Computed values

Within PBE, Ca3Co2Zn2P4 in P-3m1 is found to have a net magnetization of 0.00 μB per atom.